Relaxed structures from a DFT study of interstitial H in amorphous In-W oxide (In:W = 5:1)

They can include metastable forms and reference structures, such as a clean host or a free molecule. Learned potentials proposed many of the starting structures, and made any amorphous part.

A periodic cell (HIn50O105W10, charge +1), relaxed in HSE06:
166
Lattice="13.2757 0 0 0 13.2757 0 0 0 13.2757" pbc="T T T"
In 9.833 11.457 0.025
O 3.345 10.483 0.6
In 5.28 4.107 0.765
O 5.84 8.006 0.754
In 0.373 3.107 0.934
O 9.41 5.565 0.919
O 1.074 9.069 1.079
O 4.051 5.819 1.206
O 11.896 6.39 1.245
O 13.12 1.04 1.279
O 10.161 1.229 1.281
O 11.682 9.451 1.441
O 3.93 2.586 1.644
O 5.243 12.203 1.611
O 1.168 11.745 1.7
O 7.473 0.929 1.877
W 4.783 7.252 1.924
W 2.19 10.315 2.028
O 9.589 11.498 1.971
W 10.628 5.355 2.186
O 6.526 4.12 2.385
In 12.903 8.069 2.421
O 1.598 3.513 2.596
O 12.097 4.154 2.568
O 3.454 8.307 2.561
O 9.626 3.813 2.779
In 0.142 0.007 3.027
O 2.052 0.883 2.996
In 7.831 2.658 2.966
In 8.602 12.893 3.139
W 3.062 2.365 3.245
O 0.868 6.646 3.198
In 10.795 10.294 3.185
O 3.334 11.062 3.233
O 5.663 6.644 3.33
O 10.435 6.479 3.51
O 1.327 9.439 3.558
In 4.988 12.265 3.726
In 0.528 4.744 3.898
O 12.517 11.579 3.877
O 7.014 11.735 3.898
O 4.443 1.132 3.969
In 10.902 2.705 4.007
O 3.874 3.877 4.117
O 9.085 1.368 4.193
O 9.327 8.946 4.205
O 12.094 1.074 4.27
In 5.79 4.653 4.26
O 11.892 8.764 4.272
In 2.239 7.597 4.402
O 9.761 11.672 4.609
O 6.826 2.925 4.863
O 2.005 2.553 4.983
In 8.041 10.355 5.036
O 12.537 3.717 5.189
In 0.175 10.117 5.184
W 10.262 7.691 5.361
O 6.398 8.845 5.39
In 11.44 12.62 5.467
O 1.625 5.627 5.596
O 9.806 3.499 5.66
O 8.955 6.643 5.692
O 3.808 8.058 5.745
O 5.034 12.373 5.841
In 5.193 1.382 5.887
In 0.223 1.973 6.001
O 5.623 5.993 5.954
O 11.65 6.557 5.961
O 1.004 8.367 6.021
O 0.196 13.221 6.126
In 8.39 2.199 6.171
In 2.709 3.991 6.352
W 5.598 7.702 6.437
O 4.786 3.336 6.609
O 1.915 10.896 6.62
In 11.187 4.462 6.749
O 12.185 10.906 6.686
O 7.006 0.887 6.791
O 10.158 8.757 6.836
O 10.412 0.337 7.008
In 0.306 6.689 7.047
O 7.841 10.656 7.068
In 3.394 12.248 7.207
In 2.565 8.988 7.338
O 3.783 0.983 7.419
O 11.925 2.419 7.506
O 7.19 4.377 7.526
In 6.676 12.272 7.502
O 1.428 2.756 7.608
O 7.099 7.518 7.631
In 0.37 12.161 7.853
O 3.712 4.989 7.974
O 4.679 8.223 8.047
W 5.494 4.165 8.086
O 12.686 5.112 8.053
In 11.551 9.739 8.303
O 1.9 7.252 8.396
In 8.288 9.134 8.445
O 10 4.981 8.486
O 4.934 11.606 8.508
W 10.861 1.13 8.567
O 9.314 2.107 8.659
In 8.118 5.932 8.678
O 12.463 7.911 8.691
O 12.597 0.42 9.048
In 2.561 1.567 9.048
O 2.087 12.698 8.956
In 13.208 3.383 9.104
O 2.823 9.723 9.246
O 5.567 2.904 9.307
In 3.766 6.633 9.345
O 5.616 5.577 9.389
O 9.368 7.503 9.445
O 12.958 10.913 9.384
In 11.274 6.341 9.506
O 9.849 10.175 9.491
O 7.119 12.764 9.537
In 4.842 9.818 9.72
O 10.299 13.028 9.76
O 11.47 2.563 10.012
O 6.895 9.627 9.982
O 1.614 3.11 10.21
In 9.69 3.575 10.229
In 0.883 7.608 10.259
In 5.166 12.904 10.267
O 7.908 4.651 10.425
In 8.659 11.876 10.51
O 3.902 1.165 10.571
O 13.037 5.846 10.585
In 1.941 11.034 10.578
In 12.171 12.348 10.752
O 2.551 6.408 10.961
O 4.899 8.067 11.038
In 5.96 4.034 11.151
O 4.05 11.288 11.213
In 9.917 8.813 11.259
O 10.4 5.319 11.386
O 1.01 9.281 11.415
In 2.054 4.51 11.681
H 4.181 7.945 11.672
O 0.73 12.182 11.781
O 11.683 7.934 11.891
In 6.767 8.84 12.047
O 8.635 10.339 12.002
O 9.188 2.462 12.126
O 4.027 3.932 12.121
O 8.394 7.676 12.142
O 11.371 10.852 12.077
O 11.659 0.518 12.216
In 8.485 5.67 12.334
O 5.823 12.993 12.328
O 8.912 13.069 12.353
In 12.154 5.823 12.483
In 3.836 1.806 12.566
O 5.987 2.423 12.701
O 6.539 5.195 12.755
O 1.788 2.164 12.909
In 12.808 9.51 12.856
W 10.655 1.762 12.984
O 5.875 10.419 12.956
In 7.379 0.952 13.099
O 0.628 4.852 13.105
O 11.656 3.218 13.234
O 3.319 13.089 13.178
In 1.233 0.173 13.27
W 4.725 11.735 13.274

A periodic cell (HIn50O105W10, charge -1), relaxed in r2SCAN:
166
Lattice="13.2757 0 0 0 13.2757 0 0 0 13.2757" pbc="T T T"
In 1.234 0.104 0.044
In 9.914 11.483 0.008
O 3.285 10.544 0.501
O 5.981 7.889 0.735
In 5.241 4.144 0.768
In 0.275 3.047 0.94
O 9.369 5.525 0.917
O 1.053 9.005 1.074
O 11.851 6.349 1.222
O 13.073 0.978 1.298
O 10.084 1.275 1.254
O 4.076 5.858 1.259
O 11.642 9.409 1.417
O 3.905 2.564 1.585
O 5.277 12.154 1.58
O 1.13 11.677 1.682
O 7.397 0.931 1.914
W 4.845 7.31 1.94
W 2.236 10.252 2.009
O 9.694 11.583 1.966
W 10.598 5.303 2.19
O 3.628 8.597 2.26
O 6.497 4.165 2.388
In 12.864 8.019 2.409
O 12.052 4.057 2.507
O 1.573 3.486 2.561
O 9.559 3.809 2.81
O 2.057 0.843 3.004
In 7.739 2.66 3.042
In 0.169 13.219 3.042
In 8.623 12.922 3.137
W 3.046 2.376 3.214
In 10.808 10.277 3.176
O 3.309 11.13 3.198
O 0.67 6.575 3.288
O 5.823 6.8 3.359
O 10.463 6.446 3.527
O 1.432 9.32 3.547
In 5.007 12.291 3.69
H 3.489 6.345 3.764
O 4.457 1.132 3.922
In 0.487 4.656 3.922
O 12.561 11.507 3.882
O 7.034 11.738 3.867
In 10.799 2.625 4.033
O 3.906 3.817 4.053
O 9.023 1.383 4.213
In 5.738 4.802 4.243
O 9.334 8.932 4.183
O 12.062 1.016 4.264
O 11.903 8.753 4.282
In 2.269 7.403 4.4
O 9.778 11.652 4.6
O 6.744 3.039 4.906
O 1.953 2.596 4.977
In 8.059 10.373 5.04
O 12.442 3.654 5.169
In 0.251 10.039 5.157
W 10.256 7.677 5.354
O 6.487 8.901 5.39
In 11.47 12.55 5.465
O 9.737 3.564 5.647
O 1.496 5.521 5.701
O 8.934 6.627 5.682
O 3.899 8.238 5.757
O 5.056 12.405 5.818
In 5.156 1.439 5.851
In 0.172 1.946 5.999
O 5.573 6.012 6.036
O 11.641 6.563 6.002
O 1.07 8.291 6.013
O 0.224 13.19 6.106
In 8.219 2.53 6.435
W 5.602 7.78 6.426
In 2.63 3.97 6.466
O 4.697 3.395 6.598
O 1.921 10.89 6.588
In 11.159 4.462 6.74
O 12.235 10.84 6.671
O 6.946 1 6.812
O 10.136 8.769 6.836
O 10.434 0.183 7.04
In 0.321 6.673 7.114
O 7.922 10.76 7.07
In 3.419 12.245 7.19
In 2.599 8.983 7.347
O 3.743 1.013 7.392
O 11.868 2.38 7.519
O 7.191 4.305 7.495
In 6.728 12.363 7.502
O 1.358 2.714 7.639
O 7.163 7.58 7.623
In 0.398 12.116 7.835
O 4.759 8.307 8.049
W 5.43 4.248 8.067
O 3.673 5.04 8.107
O 12.64 5.074 8.075
In 11.582 9.697 8.3
O 1.963 7.271 8.45
In 8.352 9.17 8.403
O 9.253 2.107 8.524
O 9.933 4.961 8.475
O 4.984 11.667 8.495
W 10.795 1.036 8.575
In 8.048 5.963 8.696
O 12.482 7.858 8.702
O 12.564 0.358 9.03
O 2.1 12.69 8.95
In 2.526 1.543 9.065
In 13.117 3.329 9.138
O 2.891 9.812 9.199
O 5.472 2.972 9.298
O 5.744 5.691 9.276
O 12.999 10.868 9.382
In 11.24 6.309 9.519
O 9.385 7.497 9.451
O 9.915 10.166 9.508
O 7.148 12.94 9.54
In 3.905 6.8 9.567
In 4.936 9.875 9.721
O 10.208 13.009 9.791
O 7.073 9.924 9.961
O 11.381 2.462 10.061
O 1.52 3.017 10.247
In 9.627 3.534 10.172
In 5.176 12.978 10.244
In 0.89 7.523 10.292
O 7.861 4.601 10.414
In 8.49 11.74 10.531
O 3.893 1.221 10.591
O 13.019 5.736 10.578
In 1.964 11.008 10.584
In 12.16 12.292 10.735
O 4.999 8.128 10.856
O 2.509 6.31 10.987
In 5.945 3.943 11.164
O 4.066 11.351 11.191
In 9.92 8.806 11.28
O 10.366 5.266 11.364
O 1.036 9.241 11.396
In 1.995 4.435 11.694
O 0.733 12.162 11.77
O 11.705 7.868 11.859
In 6.646 8.67 12.019
O 11.405 10.771 12.042
O 9.094 2.447 12.075
O 3.997 3.918 12.136
O 8.377 7.634 12.092
O 8.673 10.309 12.098
O 11.605 0.388 12.256
In 8.463 5.623 12.321
O 5.859 12.97 12.301
O 8.917 13.08 12.362
In 12.119 5.755 12.48
In 3.799 1.802 12.624
O 5.972 2.412 12.726
O 6.492 5.203 12.714
W 10.57 1.699 12.912
O 1.726 2.133 12.921
In 12.841 9.454 12.851
O 5.863 10.351 12.909
In 7.369 0.941 13.128
O 11.61 3.145 13.12
O 0.59 4.813 13.145
W 4.739 11.699 13.227
O 3.331 13.101 13.197

A periodic cell (HIn50O105W10, charge -1), relaxed in HSE06:
166
Lattice="13.2757 0 0 0 13.2757 0 0 0 13.2757" pbc="T T T"
In 1.282 0.1 0.05
In 9.945 11.543 0.014
O 3.279 10.539 0.508
In 5.24 4.119 0.776
O 5.891 7.811 0.758
In 0.301 3.043 0.919
O 9.395 5.506 0.913
O 1.029 9.029 1.083
O 10.079 1.287 1.206
O 11.863 6.334 1.211
O 13.123 0.972 1.285
O 4.032 5.799 1.275
O 11.635 9.389 1.455
O 3.898 2.549 1.611
O 5.286 12.106 1.584
O 1.158 11.681 1.701
O 7.409 0.923 1.932
W 4.763 7.253 1.972
W 2.232 10.245 2.019
O 9.693 11.594 1.968
W 10.617 5.298 2.189
O 3.586 8.579 2.23
O 6.489 4.128 2.39
In 12.856 8.015 2.42
O 12.06 4.072 2.518
O 1.573 3.482 2.559
O 9.578 3.816 2.829
O 2.045 0.858 3.048
In 7.764 2.658 3.042
In 0.162 13.227 3.036
W 3.043 2.376 3.224
In 10.801 10.284 3.179
O 3.327 11.101 3.19
In 8.622 12.911 3.155
O 0.644 6.577 3.313
O 5.776 6.76 3.362
O 10.48 6.451 3.502
O 1.429 9.33 3.556
H 3.451 6.395 3.683
In 5.004 12.282 3.701
O 4.443 1.126 3.944
In 0.493 4.648 3.923
O 12.561 11.516 3.885
O 7.032 11.736 3.88
In 10.803 2.628 4.057
O 3.908 3.809 4.055
O 9.039 1.38 4.192
In 5.746 4.77 4.244
O 9.34 8.949 4.188
O 12.064 1.017 4.256
O 11.897 8.759 4.295
In 2.238 7.401 4.42
O 9.781 11.655 4.606
O 6.767 3.038 4.902
O 1.942 2.632 4.976
In 8.053 10.364 5.034
O 12.449 3.656 5.17
In 0.238 10.042 5.16
W 10.273 7.691 5.353
O 6.461 8.887 5.383
In 11.474 12.555 5.463
O 8.952 6.649 5.639
O 9.755 3.532 5.682
O 1.5 5.531 5.708
O 3.886 8.198 5.775
O 5.045 12.4 5.822
In 5.146 1.43 5.866
In 0.183 1.95 5.995
O 5.588 6.011 6.028
O 11.634 6.558 6.005
O 1.064 8.301 6.021
O 0.207 13.202 6.118
In 8.209 2.533 6.441
W 5.601 7.769 6.422
In 2.63 3.977 6.469
O 4.698 3.394 6.609
O 1.93 10.896 6.594
In 11.175 4.458 6.75
O 12.241 10.844 6.674
O 6.947 0.99 6.799
O 10.141 8.76 6.831
O 10.471 0.193 7.053
In 0.308 6.684 7.117
O 7.89 10.749 7.056
In 3.423 12.241 7.201
In 2.598 8.995 7.342
O 3.747 1.003 7.394
O 11.89 2.386 7.507
O 7.189 4.293 7.496
In 6.722 12.361 7.503
O 1.384 2.702 7.631
O 7.167 7.583 7.605
In 0.396 12.131 7.837
O 4.768 8.312 8.037
W 5.436 4.265 8.061
O 3.677 5.048 8.083
O 12.653 5.076 8.089
In 11.576 9.722 8.311
O 1.951 7.296 8.447
In 8.325 9.18 8.407
O 9.276 2.117 8.518
O 9.934 4.998 8.466
O 4.988 11.67 8.501
W 10.809 1.048 8.581
In 8.038 5.972 8.694
O 12.466 7.882 8.683
O 2.101 12.695 8.932
O 12.578 0.395 9.036
In 2.547 1.529 9.069
In 13.139 3.302 9.103
O 5.745 5.726 9.21
O 2.898 9.824 9.19
O 5.465 3.018 9.31
O 12.976 10.909 9.379
In 11.231 6.342 9.505
In 3.88 6.782 9.526
O 9.357 7.5 9.461
O 9.898 10.156 9.499
O 7.154 12.895 9.541
In 4.943 9.861 9.705
O 10.227 13.027 9.778
O 11.388 2.503 10.023
O 7.057 9.886 9.973
In 9.635 3.567 10.146
O 1.535 3.021 10.225
In 0.907 7.542 10.291
In 5.195 12.935 10.269
O 7.855 4.613 10.403
In 8.524 11.744 10.529
O 3.931 1.196 10.579
O 12.978 5.845 10.592
In 1.976 10.996 10.587
O 4.921 8.109 10.835
In 12.217 12.349 10.752
O 2.499 6.275 10.944
In 5.987 3.876 11.19
O 4.08 11.322 11.201
In 9.822 8.766 11.274
O 10.354 5.29 11.358
O 0.993 9.253 11.393
In 2.029 4.412 11.689
O 0.818 12.257 11.708
O 11.609 7.918 11.903
O 9.117 2.495 12.036
O 4.025 3.888 12.141
O 8.277 7.621 12.093
In 6.502 8.553 12.061
O 8.761 10.357 12.086
O 11.518 10.921 12.145
O 11.619 0.491 12.203
In 8.468 5.617 12.332
O 5.881 12.909 12.317
O 8.922 13.11 12.353
In 12.107 5.77 12.475
In 3.817 1.777 12.606
O 5.981 2.362 12.734
O 6.513 5.143 12.723
W 10.568 1.752 12.886
O 1.763 2.125 12.919
In 12.794 9.444 12.864
O 5.852 10.297 12.926
O 11.607 3.18 13.148
O 0.582 4.782 13.087
In 7.359 0.887 13.164
W 4.748 11.655 13.242
O 3.374 13.09 13.208

A periodic cell (HIn50O105W10, charge -1), relaxed in r2SCAN:
166
Lattice="13.2757 0 0 0 13.2757 0 0 0 13.2757" pbc="T T T"
In 1.211 0.094 0.063
In 9.95 11.471 0.06
O 3.323 10.413 0.573
O 5.832 7.821 0.71
In 5.251 4.069 0.782
O 9.37 5.585 0.881
In 0.306 3.056 0.95
O 1.027 9.033 1.069
O 3.947 5.738 1.227
O 11.882 6.358 1.225
O 13.05 0.99 1.308
O 10.1 1.333 1.276
O 11.618 9.432 1.405
O 5.277 12.112 1.589
O 3.812 2.584 1.66
O 1.14 11.712 1.693
W 4.699 7.194 1.895
O 7.426 0.859 2.009
W 2.194 10.279 2.021
O 9.69 11.593 2.011
W 10.568 5.343 2.173
O 6.482 4.145 2.438
In 12.859 8.041 2.388
O 3.4 8.325 2.474
O 1.483 3.446 2.64
O 12.03 4.114 2.554
O 9.546 3.852 2.799
O 2.039 0.82 3.029
In 7.765 2.641 3.035
O 0.861 6.622 3.142
In 0.13 13.272 3.072
In 10.806 10.283 3.194
O 3.337 11.072 3.207
In 8.651 12.918 3.232
W 3.007 2.357 3.281
O 5.527 6.646 3.368
O 10.438 6.497 3.499
O 1.333 9.408 3.557
In 5.01 12.306 3.698
In 0.451 4.75 3.885
O 12.523 11.553 3.892
O 7.029 11.737 3.903
O 4.451 1.177 3.961
In 10.826 2.69 4.036
O 3.768 3.943 4.054
O 9.081 1.411 4.244
O 9.336 8.925 4.199
O 12.061 1.066 4.302
In 5.699 4.658 4.31
O 11.915 8.756 4.268
In 2.214 7.55 4.395
O 9.772 11.638 4.656
O 6.774 2.947 4.912
O 1.99 2.526 5.034
In 8.033 10.333 5.026
O 12.505 3.703 5.188
O 6.38 8.886 5.233
In 0.219 10.126 5.194
W 10.292 7.686 5.368
In 11.451 12.601 5.49
O 1.567 5.646 5.584
O 9.763 3.597 5.653
O 8.995 6.61 5.723
O 3.813 8.002 5.669
O 5.044 12.422 5.822
In 5.198 1.463 5.895
O 11.706 6.575 5.946
In 0.199 1.978 6.046
O 5.69 5.988 6.011
O 1.023 8.372 6.038
O 0.226 13.214 6.112
In 2.644 4.031 6.378
W 5.641 7.765 6.371
In 8.266 2.519 6.455
O 4.715 3.475 6.485
O 1.944 10.93 6.567
In 11.198 4.489 6.741
O 12.22 10.895 6.708
O 6.995 0.975 6.827
O 10.194 8.769 6.846
O 7.867 10.689 7.049
O 10.458 0.234 7.073
In 0.349 6.717 7.113
In 3.43 12.287 7.229
In 2.628 9.018 7.305
O 3.812 1.047 7.438
O 11.914 2.421 7.525
O 7.185 4.21 7.522
O 7.203 7.642 7.482
In 6.745 12.341 7.481
O 1.421 2.8 7.655
O 3.653 5.235 7.906
O 4.776 8.469 7.887
In 0.418 12.17 7.856
W 5.384 4.391 7.987
O 12.702 5.114 8.045
In 11.608 9.73 8.34
O 9.97 5.015 8.437
In 8.354 9.186 8.432
O 9.289 2.144 8.521
O 1.968 7.344 8.458
O 5.008 11.716 8.517
W 10.848 1.098 8.6
In 8.049 5.965 8.618
O 12.483 7.877 8.716
O 12.61 0.415 9.049
O 5.788 5.916 9.001
O 2.12 12.75 8.958
In 2.631 1.619 9.098
O 2.903 9.888 9.143
In 13.185 3.408 9.164
O 5.096 3.223 9.26
O 13.023 10.916 9.401
In 11.229 6.345 9.533
In 3.877 6.797 9.519
O 9.346 7.516 9.451
O 9.919 10.183 9.526
O 7.226 12.824 9.514
In 4.935 9.904 9.683
O 10.267 13.062 9.82
O 11.411 2.552 10.034
O 7.051 9.821 10.004
In 9.611 3.574 10.147
O 1.566 3.021 10.283
O 7.865 4.676 10.331
In 0.892 7.497 10.311
In 5.284 12.997 10.276
O 12.999 5.727 10.567
In 1.982 11.019 10.577
In 8.606 11.775 10.567
O 3.95 1.178 10.659
H 6.942 1.904 10.669
O 4.9 8.132 10.797
In 12.198 12.358 10.76
O 2.514 6.252 10.949
In 6.165 3.401 11.214
O 4.091 11.328 11.214
In 9.863 8.766 11.3
O 10.367 5.299 11.357
O 1.051 9.231 11.386
In 2.13 4.385 11.756
O 11.681 7.877 11.844
O 0.76 12.153 11.786
In 6.566 8.614 11.951
O 9.18 2.527 12.092
O 8.307 7.62 12.128
O 8.719 10.331 12.111
O 11.451 10.855 12.073
O 11.672 0.517 12.237
O 4.087 3.778 12.165
In 8.427 5.594 12.266
O 5.92 12.853 12.326
O 8.983 13.101 12.408
In 12.136 5.7 12.484
O 6.557 4.897 12.65
In 3.805 1.711 12.722
In 12.827 9.462 12.818
W 10.616 1.781 12.947
O 5.855 10.259 12.95
O 1.739 2.095 12.956
O 5.884 2.21 13.136
O 0.652 4.808 13.135
In 7.382 0.829 13.224
O 11.637 3.253 13.184
W 4.75 11.631 13.231
O 3.315 12.995 13.235

A periodic cell (HIn50O105W10, charge -1), relaxed in HSE06:
166
Lattice="13.2757 0 0 0 13.2757 0 0 0 13.2757" pbc="T T T"
In 7.346 0.772 0.002
In 1.27 0.079 0.082
In 9.983 11.556 0.068
O 3.321 10.39 0.585
O 5.764 7.777 0.684
In 5.26 4.029 0.777
In 0.345 3.037 0.928
O 9.394 5.558 0.883
O 1.007 9.048 1.08
O 10.085 1.373 1.246
O 3.942 5.685 1.239
O 11.891 6.34 1.208
O 13.099 0.974 1.296
O 11.613 9.402 1.441
O 5.296 12.043 1.593
O 3.812 2.556 1.684
O 1.171 11.706 1.709
W 4.668 7.151 1.89
O 7.43 0.852 2.041
W 2.19 10.262 2.031
O 9.698 11.613 2.015
W 10.584 5.338 2.179
O 6.477 4.104 2.434
In 12.853 8.026 2.398
O 3.374 8.272 2.468
O 1.494 3.446 2.627
O 12.03 4.132 2.58
O 9.556 3.868 2.835
In 7.786 2.641 3.046
In 0.119 0.002 3.07
O 2.021 0.831 3.071
O 0.835 6.619 3.178
In 10.803 10.288 3.192
O 3.353 11.035 3.198
W 3.009 2.349 3.286
O 5.532 6.622 3.336
In 8.65 12.909 3.257
O 10.458 6.514 3.472
O 1.341 9.409 3.568
In 5.01 12.277 3.71
In 0.466 4.728 3.892
O 12.527 11.558 3.894
O 7.032 11.729 3.919
O 4.431 1.149 3.98
In 10.825 2.698 4.069
O 3.792 3.906 4.062
O 9.089 1.412 4.236
O 9.345 8.945 4.194
O 12.054 1.065 4.295
In 5.706 4.647 4.294
O 11.914 8.762 4.276
In 2.194 7.543 4.413
O 9.777 11.643 4.663
O 6.779 2.953 4.915
O 1.969 2.57 5.023
In 8.035 10.323 5.027
O 12.503 3.704 5.195
O 6.369 8.866 5.227
In 0.211 10.121 5.196
W 10.305 7.704 5.361
In 11.456 12.599 5.491
O 1.561 5.639 5.598
O 9.778 3.57 5.702
O 9.006 6.639 5.671
O 3.804 7.99 5.662
O 5.041 12.407 5.826
In 5.188 1.453 5.899
In 0.206 1.977 6.032
O 5.677 5.99 5.987
O 11.696 6.574 5.952
O 1.019 8.372 6.043
O 0.206 13.223 6.124
In 2.641 4.031 6.39
W 5.632 7.757 6.36
In 8.247 2.526 6.463
O 4.71 3.461 6.512
O 1.949 10.928 6.565
O 12.227 10.893 6.709
O 6.988 0.968 6.82
In 11.209 4.505 6.753
O 10.197 8.766 6.829
O 7.83 10.679 7.041
O 10.494 0.238 7.091
In 0.33 6.728 7.119
In 3.431 12.274 7.23
In 2.623 9.019 7.296
O 3.805 1.03 7.424
O 11.929 2.426 7.503
O 7.186 4.221 7.522
O 7.186 7.637 7.471
In 6.727 12.337 7.478
O 1.434 2.776 7.642
O 3.652 5.21 7.91
O 4.762 8.475 7.858
In 0.411 12.176 7.856
W 5.396 4.384 7.989
O 12.718 5.115 8.061
O 9.979 5.071 8.434
In 8.297 9.201 8.45
In 11.584 9.759 8.351
O 9.317 2.157 8.522
O 1.953 7.355 8.457
O 5.003 11.701 8.52
W 10.88 1.133 8.587
In 8.041 5.982 8.624
O 12.463 7.909 8.701
O 2.117 12.746 8.929
O 12.633 0.464 9.048
O 5.769 5.92 8.976
In 2.638 1.585 9.093
In 13.217 3.388 9.126
O 2.877 9.897 9.132
O 5.14 3.241 9.272
O 12.98 10.963 9.403
In 11.216 6.4 9.546
In 3.835 6.75 9.489
O 9.313 7.538 9.456
O 9.879 10.2 9.5
O 7.221 12.749 9.519
In 4.902 9.868 9.663
O 10.317 13.105 9.824
O 11.433 2.609 9.989
O 6.978 9.689 10.025
In 9.635 3.62 10.121
O 1.59 3.02 10.256
O 7.879 4.703 10.326
In 0.904 7.526 10.314
In 5.292 12.929 10.3
O 3.984 1.143 10.628
O 12.963 5.838 10.594
In 1.982 11.01 10.583
In 8.703 11.869 10.563
H 6.979 1.897 10.668
O 4.782 8.098 10.779
In 12.26 12.437 10.779
O 2.484 6.218 10.921
In 6.215 3.381 11.222
O 4.091 11.291 11.221
In 9.755 8.757 11.293
O 10.364 5.332 11.357
O 1 9.253 11.393
In 2.157 4.362 11.744
O 0.852 12.28 11.709
O 11.578 7.949 11.855
In 6.436 8.518 11.924
O 9.219 2.605 12.052
O 8.22 7.619 12.136
O 8.809 10.426 12.073
O 11.673 0.624 12.204
O 4.106 3.754 12.165
O 11.579 11.03 12.201
In 8.437 5.599 12.28
O 5.93 12.799 12.343
O 8.986 13.17 12.419
In 12.131 5.684 12.488
In 3.827 1.682 12.676
O 6.59 4.848 12.664
In 12.766 9.448 12.833
W 10.608 1.845 12.935
O 5.843 10.209 12.938
O 1.782 2.073 12.953
O 5.882 2.171 13.132
O 0.655 4.765 13.087
O 11.644 3.291 13.221
W 4.758 11.578 13.247
O 3.361 12.977 13.247
